Calculations on In$_4$AlP$_5$ [I$\bar{4}$m2, #119] with GGA-PBEsol yield a hole mass (harmonic mean over directions) of 0.175 m_e, a shear modulus (Hill average) of 34.64 GPa, a Young's modulus (Hill average) of 89.30 GPa, an elastic constant C11 of 125.0 GPa and an elastic constant C12 of 32.37 GPa. Calculations on double perovskite La$_2$ZnPtO$_6$ with rMS-RPBEl yield a hole mass (harmonic mean over directions) of 1.883 m_e. Calculations on BaPbO$_2$ [Pmc2$_1$, #26] with vdW-DF-C09 (remark: doubtful) yield a hole mass (harmonic mean over directions) of 0.497 m_e. With PBEsol+D3, we obtain for Na3Cu3P2Se8 [P1] (remark: doubtful) a hole mass (harmonic mean over directions) of 1.081 m_e. Calculations on Mg$_2$ZnCdS$_4$ [Cm, #8] with r²SCAN yield a hole mass (harmonic mean over directions) of 0.621 m_e. Calculations on Fr$_2$VOF$_5$ [I4mm, #107] with GGA-PBEsol (remark: doubtful) yield a hole mass (harmonic mean over directions) of 3.561 m_e. With r²SCAN+D3(BJ), we obtain for an atomically thin sheet of Zr$_2$TiS$_4$Se$_2$ [Cm, #8] (thickness 1 layer) (remark: doubtful) a hole mass (harmonic mean over directions) of 0.212 m_e. Calculations on La$_4$AlGa$_3$O$_{12}$ [P$\bar{1}$, #2] with r²SCAN (remark: doubtful) yield a hole mass (harmonic mean over directions) of 1.696 m_e. Calculations on AgCd$_2$BSe$_4$ [I$\bar{4}$, #82] with GGA-PBEsol yield a hole mass (harmonic mean over directions) of 0.163 m_e, a shear modulus (Hill average) of 20.24 GPa, a Young's modulus (Hill average) of 54.99 GPa, an elastic constant C11 of 83.89 GPa, an elastic constant C12 of 55.63 GPa and an elastic constant C13 of 55.36 GPa. With SOGGA, we obtain for Na$_5$AuBr$_4$ [C2/m, #12] a hole mass (harmonic mean over directions) of 1.332 m_e. With r²SCAN, we obtain for LiCu$_2$AgCl$_4$ [I$\bar{4}$, #82] a hole mass (harmonic mean over directions) of 2.485 m_e, a median energy of the optical transitions of 8.707 eV and an energy of mixing from LiAg3Cl4 and LiCu3Cl4 in the I-42m structure of 3.666 meV/atom. Calculations on W2Te3S [Cm] with rVV10 yield a hole mass (harmonic mean over directions) of 1.401 m_e, a shear modulus (Hill average) of 29.21 GPa, a Young's modulus (Hill average) of 71.23 GPa, a highest zone-centre vibration of the computed cell of 344.0 cm⁻¹, an energy of mixing from WS2 and WTe2 in the P63/mmc structure of 31.72 meV/atom and a Poisson's ratio (Hill average) of 0.219. Calculations on InAl$_2$P$_2$As [P6$_3$mc, #186] with GGA-PBEsol yield a hole mass (harmonic mean over directions) of 0.243 m_e, a shear modulus (Hill average) of 36.52 GPa, a Young's modulus (Hill average) of 94.13 GPa, an elastic constant C11 of 126.7 GPa and an elastic constant C12 of 52.20 GPa. With rev-vdW-DF2, we obtain for AsSe2 [C2/m] a hole mass (harmonic mean over directions) of 0.146 m_e. With GLLB-SC, we obtain for CdHgMg$_4$S$_4$Se$_2$ [Pm, #6] a hole mass (harmonic mean over directions) of 0.454 m_e. Calculations on Na$_2$BaSrB$_2$O$_6$ [Cm, #8] with r²SCAN (remark: doubtful) yield a hole mass (harmonic mean over directions) of 2.429 m_e. Calculations on MgZn2F6 [P-31m] with GGA-PBEsol yield a hole mass (harmonic mean over directions) of 2.175 m_e, a shear modulus (Hill average) of 41.23 GPa, a Young's modulus (Hill average) of 108.6 GPa, an elastic constant C11 of 159.7 GPa and an elastic constant C12 of 82.10 GPa. Calculations on Cs2AgCoI4Cl2 [C2/m] with r²SCAN (remark: doubtful) yield a hole mass (harmonic mean over directions) of 1.772 m_e. With r²SCAN, we obtain for Zn$_6$SnO$_8$ [Fm$\bar{3}$m, #225] a hole mass (harmonic mean over directions) of 0.835 m_e. With r²SCAN+D3(BJ), we obtain for Hf$_2$ZrTiSe$_8$ [C2/m, #12] a hole mass (harmonic mean over directions) of 0.234 m_e. Calculations on Be$_8$Se$_7$O [P3m1, #156] with r²SCAN yield a hole mass (harmonic mean over directions) of 0.475 m_e, a median energy of the optical transitions of 7.190 eV and an energy of mixing from BeO and BeSe in the P63mc structure of 143.2 meV/atom. Calculations on K2MgGeS4 [C2] with GGA-PBEsol (remark: doubtful) yield a hole mass (harmonic mean over directions) of 1.659 m_e. With r²SCAN, we obtain for Rb$_7$KH$_2$Cl$_2$Br$_4$ [Cm, #8] (remark: doubtful) a hole mass (harmonic mean over directions) of 5.024 m_e. With r²SCAN, we obtain for Sr$_2$BiI [R$\bar{3}$m, #166] a hole mass (harmonic mean over directions) of 0.456 m_e. With BEEF-vdW, we obtain for Sr$_3$Lu$_4$O$_9$ [R32, #155] a hole mass (harmonic mean over directions) of 0.996 m_e. Calculations on an atomically thin sheet of SnZnSSe [R3m, #160] (3L) with DFT-LDA yield a hole mass (harmonic mean over directions) of 1.618 m_e. Calculations on KAg3ZrSe3S [R3m] with GGA-PBEsol yield a hole mass (harmonic mean over directions) of 0.687 m_e, a highest zone-centre vibration of the computed cell of 402.7 cm⁻¹ and an energy of mixing from KAg3ZrSe4 and KAg3ZrS4 in the P-43m structure of -7.216 meV/atom. Calculations on PbCdBr$_2$I$_2$ [C2/m, #12] with N12 yield a hole mass (harmonic mean over directions) of 0.856 m_e. With GGA-PBEsol, we obtain for Ag$_2$AlGaS$_2$Te$_2$ [C2, #5] (remark: doubtful: two programs disagree under PBEsol) a hole mass (harmonic mean over directions) of 0.489 m_e. With GGA-PBEsol, we obtain for NaTeAsO$_5$ [P$\bar{1}$, #2] (remark: doubtful) a hole mass (harmonic mean over directions) of 1.887 m_e. With r²SCAN, we obtain for spinel Sn3N4 [Fd-3m] (remark: doubtful) a hole mass (harmonic mean over directions) of 0.837 m_e. With r²SCAN+D3(BJ), we obtain for Cu4HfZrSe6 [Pm] (remark: doubtful) a hole mass (harmonic mean over directions) of 0.768 m_e.